Computed values

Formula; Symmetry; Case; Theory; Remark; Result; expt.
CsAgZrTe₃; No. 63; -; DFT-r2SCAN; -; heat of formation -1.0 eV per atom; -
La₂PdIn₈; No. 123; -; DFT-r2SCAN; -; heat of formation -0.6 eV per atom; -
Co2MnSn; Fm-3m; -; DFT-PBE; -; "largest site-resolved magnetic moment 3.15 μB; μ_0M 1.09 T; absolute DOS spin polarization at E_F 76 %; energetic preference for ferromagnetism over the lowest-lying alternative ordering 126 meV per magnetic atom"; "ordered moment 4 μB (L2_1, for Mn); Co2MnSn (Fm-3m): saturation magnetisation 0.993 T (298 K, effective magnetisation, includes small anisotropy contribution; 100 nm film, ferromagnetic resonance)"
ThMgSbN; No. 129; temperature: 300; PET-MAD, anharmonic (SCPH), static frequency at 300 K, on a structure that the potential relaxed and DFT didn't; -; static frequency of the lowest Γ-point optical phonon at 300 K from SCPH with a machine-learned potential 45 1/cm; -
ZrPt; Pm-3m; -; DFT-r2SCAN; -; "lowest principal plasma energy 6.92 eV; solar absorptance α_s (flat surface) 33 %; negative of the ratio of the real to the imaginary part of the permittivity at 633 nm 1.25; R at 633 nm 72 %; T_vis (daylight, 10 nm thick film) 50 %; reflectance contrast between polarisations at 633 nm 0 points"; -
SrZn₂Al₂; No. 139; -; r2SCAN+rVV10; -; volume per atom 20 Å³ per atom; -
K₂PtO₃; No. 12; temperature: 300; Boltzmann equation in PET-MAD (on a structure that the potential relaxed and DFT didn't); -; "orientationally averaged κ_ph at T = 300 K from the BTE with MLIP force constants 2.30 W/(m K); largest principal value of the lattice thermal conductivity tensor at 300 K (machine learning interatomic potential, phonon BTE) 3.20 W/(m K); lowest directional lattice thermal conductivity at 300 K from the Boltzmann transport equation with a machine-learning interatomic potential 1.40 W/(m K); lattice thermal conductivity anisotropy ratio κ_max/κ_min at 300 K (BTE, machine-learned potential) 2.34; isotropic average of κ_l at 300 K in the absence of isotopic disorder (MLFF-based Boltzmann transport calculation) 2.30 W/(m K); average phonon broadening relative to mode frequency at 300 K from the BTE with a machine-learning force field 3.6 %"; -
SrY₄Se₅; No. 166; -; r2SCAN+rVV10; -; magnetic moment per atom 0.0 Bohr magnetons per atom; -
KCu₄P₂; No. 65; -; r2SCAN+rVV10; -; heat of formation -0.2 eV per atom; -
SrMg₂As₂; No. 164; -; DFT-HSE06; -; ε(0) 13; -
1T-TiTe₂; No. 164; -; r2SCAN+D4; -; magnetic moment per atom 0.0 Bohr magnetons per atom; -
Tl₂S; No. 164; -; HSE06+D3; -; calculated energy band gap 0.0 eV; Tl2S (R-3): band gap 1.2 eV
YbNiSiF; P4/nmm; -; DFT-r2SCAN; -; magnetic moment per atom 0.0 Bohr magnetons per atom; -
Zn₂(SeO₃)Cl₂; No. 14; -; r2SCAN+D4; -; "crystallographic density D_x 3.72 g/cm³; energy relative to competing phases 1 meV per atom"; Zn2(SeO3)Cl2 (α, orthorhombic, Pccn): density 3.64 g/cm³ (X-ray density)
NaSiAs; No. 186; -; DFT-r2SCAN; -; magnetic moment per atom 0.0 Bohr magnetons per atom; -
CaZnGe; No. 194; -; DFT-r2SCAN; -; "hyperbolic bandwidth 0.00 eV; chroma in the L*a*b* color space 8; CIELAB lightness 81; a* -3; CIELAB b* 7; solar absorptance α_s (flat surface) 48 %"; -
Be₂B₃P₇O₂₄; No. 21; -; r2SCAN, of the electrons alone, at long wavelengths; -; "refraction index 1.465; refractive index anisotropy (Δn) 0.009"; -
YMg₂SbO₆; No. 146; -; G0W0 from r2SCAN (with r2SCAN's spin-orbit coupling added); -; "calculated minimum direct band gap (G0W0+SOC) 6.38 eV; calculated energy difference between the lowest direct and fundamental quasiparticle gaps (G₀W₀ including spin–orbit coupling) 0.21 eV"; -
Ca₃C₃S; No. 39; -; BEEF-vdW; -; crystallographic density D_x 2.56 g/cm³; -
NiAs-type TiAs; -; -; DFT-PBEsol; -; electrical resistivity of a square nanowire 8 nm wide at 300 K 31.6 micro-ohm cm; -
NaCrSn₂Se₆; No. 162; -; r2SCAN+rVV10; -; "crystallographic density D_x 4.89 g/cm³; cohesive energy E_c 3.51 eV per atom"; -
fluorite-type UN₂; -; -; DFT-r2SCAN; -; heat of formation -1.6 eV per atom; -
Ga₂O₃; No. 9; -; DFT-r2SCAN; without LO-TO splitting; ω_max(Γ) 785 1/cm; Ga2O3 (β, C2/m): highest zone-centre phonon 766.7 cm⁻¹ (298 K, Ag(10), highest Raman-active mode)
Li₂Sn; No. 139; -; DFT-r2SCAN; -; "crystallographic density D_x 3.95 g/cm³; energy relative to competing phases 22 meV per atom; cohesive energy E_c 2.53 eV per atom; electronic DOS g(E_F) 0.21 per eV per atom"; -